Computed values

1. NbRu2Al [Fm-3m], (110) surface, 4.3 Å film: vdW-DF-cx (remark: doubtful: it includes the strain energy of another functional's geometry) surface energy 2.92 J/m2
2. spinel Al2CdO4, neutral hydrogen at an interstitial site, relative to the pure elements, supercell of 28 atoms: PBE formation energy 2.60 eV
3. tetragonal ordered Zr0.5Ti0.5N [No. 123], neutral vacancy on the nitrogen sublattice (next to 4 Ti and 2 Zr), 32-atom supercell: r²SCAN density of states within about 0.4 eV of the Fermi level 0.413 states/eV per atom
4. rhombohedral ScAgS2 [No. 160], neutral vacancy on the sulfur sublattice (4-fold site), 28-atom supercell: MS2 calculated widest gap near the Fermi level 1.449 eV, calculated gap between filled and empty levels 1.449 eV
5. TaNbO5 [Pmn21], N substituting for O (next to 2 Ta), 10% N: r²SCAN net spin moment of the cell 1 μB, largest spin moment on one atom 0.663 μB
6. trigonal SnSi2Ge3 [No. 156], neutral antisite germanium on the tin sublattice, 24-atom supercell: LDA density of states within about 0.4 eV of the Fermi level 0.069 states/eV per atom
7. (100)-oriented monoclinic MoVGe4 surface [No. 11], film thickness 6.3 Å: PBEsol surface energy 1.94 J/m2
8. Ti3NbCN3 [R3m]: revPBE density of states within about 0.2 eV of the Fermi level 0.376 states/eV per atom
9. Si2CGe [P3m1], (11-20) surface, 6.8 Å film: PBE (remark: doubtful: it includes the strain energy of another functional's geometry) surface energy 0.17 J/m2
10. monoclinic SnGeS3Se [No. 12], neutral antisite sulfur on the germanium sublattice, 24-atom supercell: LDA (remark: doubtful: the k-points may have missed a band edge, or a crossing of bands) calculated gap between filled and empty levels 0.107 eV
11. (110)-oriented tetragonal ordered Mg0.5Zn0.5O surface [No. 123], film thickness 8.5 Å: PBEsol electron affinity 3.29 eV
12. monoclinic SnGe2O6 [No. 5]: MACE-MPA-0 (machine-learned potential) bulk modulus 26 GPa
13. orthorhombic GaIn3SbP3 [No. 38]: WC (remark: doubtful: the gap is so narrow that the bands may be crossed or inverted) calculated band gap 0.08 eV
14. NbMoAs2 [Imm2]: LDA lattice constant a 3.328 Å, lattice constant b 6.723 Å, lattice constant c 5.764 Å, density 8.722 g/cm³, mean distance to the nearest neighbour 2.544 Å, shortest distance between two atoms 2.543 Å
15. CdI2-type CoO2, freestanding sheet, 1-layer: r²SCAN+D3(BJ) work function 8.09 eV
16. (11-20)-oriented β-NaS surface, film thickness 9.0 Å: HSE06@PBE electron affinity 2.32 eV
17. monoclinic AlGa2In2As5 [No. 8]: LDA calculated gap between filled and empty levels 0.000 eV
18. 9R-ZnS, gallium at the zinc position (site 2 of 3), 16.7% Ga-doped: PBE lattice constant a 3.868 Å, lattice constant c 29.03 Å, mean distance from the doped site to its 4 nearest neighbours 2.494 Å, change in volume per atom 3.798 %
19. (10-10)-oriented C14 Laves phase Ru2Zr surface, film thickness 13.3 Å: SevenNet-0 (machine-learned potential) surface energy 2.02 J/m2
20. InGaAlP3 [Cm], (010) surface, 8.0 Å film: HSE06@PBE ionization potential 5.92 eV
21. monoclinic Sn4S5Te2Se [No. 8]: PBE calculated band gap 0.00 eV
22. trigonal AlIn2Sb3 [No. 156], cadmium at the indium position (site 4 of 4), 1 out of 12: PET-OMat-S (machine-learned potential) substitution energy 0.35 eV
23. orthorhombic ordered Sn0.125Si0.875 [No. 38], aluminum at the tin position, 1 out of 4: r²SCAN substitution energy 0.15 eV
24. orthorhombic AlBAs2 [No. 24], neutral vacancy on the aluminum sublattice (site 2 of 2), 32-atom supercell: r²SCAN mean outward shift of the defect site's first shell of neighbours -0.118 Å, largest shift of a host atom 0.252 Å
25. AlN, carbon at the nitrogen position, 6.25% C-doped: LDA calculated widest gap near the Fermi level 3.578 eV, calculated gap between filled and empty levels 0.202 eV [experiment: undoped AlN (wurtzite, P63mc): band gap 6.1 eV (0 K)]
26. ZrO2 [Ccce], under +1.5% of biaxial strain in the (110) plane: HSE06 calculated widest gap near the Fermi level 5.613 eV, calculated gap between filled and empty levels 5.613 eV [experiment: unstrained ZrO2 (phase not stated): band gap 5.8 eV (indirect)]
27. BiSb3Te6 [P1], neutral Te-on-Sb antisite (site 1 of 3), 30-atom cell, from the pure elements: LDA (remark: doubtful: it includes the strain energy of another functional's geometry) formation energy 0.80 eV
28. (001)-oriented orthorhombic Al9Nb2Ta surface [No. 71], film thickness 11.5 Å: WC density of states within about 0.2 eV of the Fermi level 0.425 states/eV per atom
29. (100)-oriented orthorhombic GaNi2Sb surface [No. 31], film thickness 3.6 Å: PBEsol density of states within about 0.2 eV of the Fermi level 0.820 states/eV per atom
30. trigonal SbTe [No. 164], phosphorus at the tellurium position (site 3 of 3), 1 out of 18: PBE+D3(BJ) (remark: doubtful) calculated gap between filled and empty levels 0.000 eV
31. HfTiO4 [I-4m2], neutral Ti vacancy, 30-atom cell: B3LYP calculated gap between filled and empty levels 2.795 eV
32. (110)-oriented zincblende Si0.5Ge0.5 surface, 15.8 Å thick hydrogen-passivated film: HSE06 calculated smallest direct gap 1.534 eV